{"compound": "Ga3CdZn2V", "space_group": "C2/m", "method": "HSE", "remark": "doubtful: the cell and its end members may not have kept one structure", "ΔE_mix vs. R-3m VZn3Ga3 and R-3m VCd3Ga3 [meV/atom]": 12.55}
{"compound": "Ga3Cd2ZnV", "space_group": "C2/m", "method": "HSEsol", "remark": "doubtful: the cell and its end members may not have kept one structure", "ΔE_mix vs. R-3m VZn3Ga3 and R-3m VCd3Ga3 [meV/atom]": 10.29}